DFT results

With DFT (r2SCAN), we obtain for a sheet of MoSTe (-2% uniaxial strain along a shortest lattice vector) a calculated E_gap of 1.2 eV. With PBE+D3(BJ), we obtain for BiSbTe3 in Cm a distance from antimony to the closest atom in its first coordination shell of 2.882 Å and a maximum first-shell bond length around antimony of 3.307 Å. With DFT (PBE), we obtain for zirconium tungsten oxide (ZrWO₅) in I4mm a calculated E_gap of 1.4 eV. Calculations on titanium vanadium oxide (TiVO₄) in I4̄m2 (initial space group Imm2) with vdW-DF-C09 yield an average DOS within approximately ±0.4 eV of the Fermi level of 0.436 states/eV per atom, an electron spin polarization in an energy window around E_F of 80.01 % and a maximum local spin moment of 0.796 Bohr magnetons. Calculations on rutile NbO2 in P42/mnm with DFT-LDA yield an average DOS within approximately ±0.2 eV of the Fermi level of 0.533 states/eV per atom. With GFN1-xTB (tight binding), we obtain for alpha-Ga2O3 in R-3c (+2% biaxial strain in the (0001) plane, other dimensions held) a lowest ω_opt(Γ) (< 0 if imaginary) of 63.99 cm-1. With DFT (PBE), we obtain for a free-standing 2D crystal of zirconium(IV) telluride (isotropic in-plane strain of +1.5%) a mean nearest-neighbour distance of 2.926 Å, a geometric thickness (center to center of the outermost atoms) of 3.535 Å, a distance from zirconium to the closest atom in its first coordination shell of 2.926 Å and a maximum first-shell bond length around zirconium of 2.926 Å. Calculations on ordered Cd₀.₅Hg₀.₅S in Pmm2 ((100) biaxial strain, ε = -1%) with DFT (PBE) yield a V/N of 26 Å3/atom.